{"compound": "a-InGaZnO4 at a low density of 4.75 g/cm³", "system": "Zn atom (bonded to 3 O; to 4 O without the defect; 3.12 Å from the defect) at an O vacancy holding one H (charge +1; as H on metal; the missing O was bonded to 1 In and 3 Zn; nearest metals Zn at 1.9 Å, In at 1.9 Å, Zn at 2.0 Å, Zn at 3.1 Å and Zn at 3.2 Å)", "method": "DFT-r2SCAN", "remark": "not checked against measurements; a learned potential made the glass; without the cell's charged background, about 0.2 eV higher per unit of positive charge; with the core hole its sign may differ", "initial-state Zn 1s binding-energy shift (relative to its element's mean in the defect-free film) [eV]": 0.90, "initial-state Zn 1s binding-energy shift (relative to the same atom without the defect) [eV]": 0.28}